{"formula": "S-adsorbed Ni(111) (θ = 14.4 S/nm², initially adsorbate-free surface)", "case": "0.62 nm² cell", "xc": "r2SCAN+rVV10", "remark": "a rebuilt layer, which a real surface needn't reach; from a provisional projection", "mean S-Ni ICOHP (added S bonded to 5 Ni) [eV]": -2.11, "mean S-Ni bond order ICOBI (added S bonded to 5 Ni)": 0.31}